First-principles data

V_O defect in the interface region of HfO2 on Ge(001) (0.4 Å into the amorphous HfO2 from interface 1, the upper (001) face of Ge against HfO2, total charge 0, reaction: the O vacancy + H2 → 2 H on its cations) was studied in r²SCAN + transition-state theory with a kT/h prefactor (remark: one path at one site in one model; the bonds that change differ from those named; not checked against measurements), where its log10 of the ZPE-corrected forward rate constant in s⁻¹ at 125 °C equals -3.8, its log10 of the ZPE-corrected forward rate constant in s⁻¹ at 400 °C equals 3.3, its log10 k_−1 (k_−1 in s⁻¹, reverse step, ZPE-corrected) at 125 °C equals -9.5 and its log10 k_−1 (k_−1 in s⁻¹, reverse step, ZPE-corrected) at 400 °C equals -0.1. V_O near the orthorhombic Hf0.5Zr0.5O2(100)/amorphous Al2O3 interface (2.3 Å into the amorphous Al2O3 from interface 1, total charge 0, reaction: the O vacancy + H2 → 2 H on its cations) was studied in HSE06 + transition-state theory with a kT/h prefactor (remark: one path at one site in one model; not checked against measurements), where its log10 of the ZPE-corrected forward rate constant in s⁻¹ at 125 °C equals 2.4, its log10 of the ZPE-corrected forward rate constant in s⁻¹ at 400 °C equals 6.9, its log10 k_−1 (k_−1 in s⁻¹, reverse step, ZPE-corrected) at 125 °C equals -12.6 and its log10 k_−1 (k_−1 in s⁻¹, reverse step, ZPE-corrected) at 400 °C equals -1.9. Within RPBE + transition-state theory with a kT/h prefactor, the oxygen vacancy near the interface between amorphous Al2O3 and ZnO(11-20) (5.5 Å into the ZnO from interface 1, total charge 0, reaction: the O vacancy + H2 → 2 H on its cations) (remark: one path at one site in one model; not checked against measurements) is found to have a log10 of the ZPE-corrected forward rate constant in s⁻¹ at 125 °C of 7.4, a log10 of the ZPE-corrected forward rate constant in s⁻¹ at 400 °C of 9.9, a log10 k_−1 (k_−1 in s⁻¹, reverse step, ZPE-corrected) at 125 °C of -2.7 and a log10 k_−1 (k_−1 in s⁻¹, reverse step, ZPE-corrected) at 400 °C of 3.9. Within r²SCAN + transition-state theory with a kT/h prefactor, a Si dangling bond (backed by two Si and one Ge, a model of the Pb1 centre) near the interface of SiO2 on Si0.75Ge0.25(001) with the in-plane lattice parameter of the Si0.75Ge0.25 fixed to that of Si (1.0 Å into the Si0.75Ge0.25 from interface 1, total charge 0, reaction: Si• + H2S → Si-SH + H) (remark: one path at one site in one model; an end point may not be fully relaxed; not checked against measurements) is found to have a log10 of the ZPE-corrected forward rate constant in s⁻¹ at 125 °C of -6.4 and a log10 of the ZPE-corrected forward rate constant in s⁻¹ at 400 °C of 1.7. O vacancy in the vicinity of the a-SiO2/a-HfO2 interface (model no. 2) (1.2 Å into the amorphous SiO2 from interface 1, total charge 0, reaction: Si-Si + H2O → Si-OH + H-Si) was studied in r²SCAN + transition-state theory with a kT/h prefactor (remark: one path at one site in one model; not checked against measurements), where its log10 of the ZPE-corrected forward rate constant in s⁻¹ at 125 °C equals -10.7, its log10 of the ZPE-corrected forward rate constant in s⁻¹ at 400 °C equals -0.8, its log10 k_−1 (k_−1 in s⁻¹, reverse step, ZPE-corrected) at 125 °C equals -14.9 and its log10 k_−1 (k_−1 in s⁻¹, reverse step, ZPE-corrected) at 400 °C equals -3.3. Within r²SCAN+rVV10 + transition-state theory with a kT/h prefactor, a Si dangling bond with back-bonds to two Si and one Ge near the interface between SiO2 and Si0.5Ge0.5(001) pseudomorphic to Si (0.8 Å into the Si0.5Ge0.5 from interface 2, total charge 0, reaction: Si• + HCl → Si-Cl + H) (remark: one path at one site in one model; a route with other bond changes is lower; the released atom ends up bonded, not free; more than one step, with one saddle converged; not checked against measurements) is found to have a log10 of the ZPE-corrected forward rate constant in s⁻¹ at 125 °C of 9.1, a log10 of the ZPE-corrected forward rate constant in s⁻¹ at 400 °C of 10.9, a log10 k_−1 (k_−1 in s⁻¹, reverse step, ZPE-corrected) at 125 °C of -3.4 and a log10 k_−1 (k_−1 in s⁻¹, reverse step, ZPE-corrected) at 400 °C of 3.5. an interfacial Si dangling bond with two Si and one Ge neighbours at HfO2/SiO2 on Si0.75Ge0.25(001) coherently strained to Si (0.4 Å into the Si0.75Ge0.25 from interface 1, the upper (001) face of Si0.75Ge0.25 against SiO2, total charge 0, reaction: Si-H + HF → Si-F + H2) was studied in r²SCAN + transition-state theory with a kT/h prefactor (remark: one path at one site in one model; not checked against measurements), where its log10 of the ZPE-corrected forward rate constant in s⁻¹ at 125 °C equals -13.8, its log10 of the ZPE-corrected forward rate constant in s⁻¹ at 400 °C equals -2.7, its log10 k_−1 (k_−1 in s⁻¹, reverse step, ZPE-corrected) at 125 °C equals -18.2 and its log10 k_−1 (k_−1 in s⁻¹, reverse step, ZPE-corrected) at 400 °C equals -5.3. a N3≡Ga• dangling bond near the HfO2/GaN(0001) interface (0.7 Å into the GaN from interface 1, the Ga face, (0001), of GaN against HfO2, total charge 0, reaction: Ga-H + H2O → Ga-OH + H2) was studied in r²SCAN + transition-state theory with a kT/h prefactor (remark: one path at one site in one model; not checked against measurements), where its log10 of the ZPE-corrected forward rate constant in s⁻¹ at 125 °C equals -1.7, its log10 of the ZPE-corrected forward rate constant in s⁻¹ at 400 °C equals 4.5, its log10 k_−1 (k_−1 in s⁻¹, reverse step, ZPE-corrected) at 125 °C equals -2.9 and its log10 k_−1 (k_−1 in s⁻¹, reverse step, ZPE-corrected) at 400 °C equals 3.8.